First-principles data

Pd₂F₅ (space group P1̄), sulfur at the fluorine position (site 2 of 3), 1 of 20 replaced
functional: r2SCAN
remark: doubtful: it includes the strain energy of another functional's geometry
substitutional energy: 2.06 eV

In₂ZnSiO₆ (space group R3̄), gallium at the zinc position, 1 of 4 replaced
functional: MACE-MPA-0 (machine-learned potential)
substitutional energy: -0.49 eV

lithium niobite (LiNbO₂), zinc at the lithium position, 1 of 8 replaced
functional: HSE06
remark: doubtful: it includes the strain energy of another functional's geometry
substitutional energy: 4.88 eV

inverse trirutile V₂WO₆, tin at the tungsten position, 1 of 4 replaced
functional: HSE06
substitutional energy: 2.68 eV

Ga₆InP₇ (space group R3m), zinc at the gallium position (site 1 of 6), 1 of 18 replaced
functional: LDA
remark: doubtful: it includes the strain energy of another functional's geometry
substitutional energy: 0.72 eV

Ti2Si3C5 (space group I-4m2), Ta substituting for Ti, 1 in 10
functional: PBEsol
substitutional energy: 0.34 eV

Zn₂HgMg₂Se₅ (space group I4̄m2), arsenic at the selenium position (next to 4 Mg), 1 of 25 replaced
functional: r2SCAN+D4
remark: doubtful: it includes the strain energy of another functional's geometry
substitutional energy: 3.21 eV

A15 niobium-tin (space group Pm3̄n), tungsten at the tin position, 1 of 8 replaced
functional: HSE06
remark: doubtful: it includes the strain energy of another functional's geometry
substitutional energy: 0.42 eV